crystal	case	theory	remark	result
Mg at the Σ3 (111)[1-10] STGB in bcc Mo	on Mo sites, solute coverage 5.82 atoms/nm²	PBEsol + Landauer transport	the same calculation in r2SCAN missed its lab check on pure metals' clean boundaries; may not be converged	solute-induced increase in specific grain boundary resistance 0.75 fΩ m²; resistance-area product 1.52 fΩ m²; R̄ 65.6 %; ballistic Landauer conductance per unit area 0.4305 ×10¹⁵ S/m²
C-doped Σ5 (310)[001] symmetric tilt grain boundary in fcc Cu	interstitial, 4.95 solute atoms/nm²	PBEsol + Landauer transport	the same calculation in r2SCAN missed its lab check on pure metals' clean boundaries	solute-induced increase in specific grain boundary resistance 0.539 fΩ m²; resistance-area product 0.690 fΩ m²; R̄ 44.2 %; ballistic Landauer conductance per unit area 0.6400 ×10¹⁵ S/m²
interstitial O at the (9 -5 -4 -3)/(-3 8 -5 -7) asymmetric grain boundary (77°) of hcp Ru	MLIP stability rank 85/116 (rank 1 most stable), solute coverage 1.09 atoms/nm²	PBEsol + Landauer transport	the same calculation in r2SCAN missed its lab check on pure metals' clean boundaries; may depend on the cell's size	solute-induced increase in specific grain boundary resistance 0.132 fΩ m²; resistance-area product 0.838 fΩ m²; average probability that an electron coming from the (9 -5 -4 -3) grain is reflected 55.4 %; average probability that an electron coming from the (-3 8 -5 -7) grain is reflected 58.7 %; ballistic Landauer conductance per unit area 0.6808 ×10¹⁵ S/m²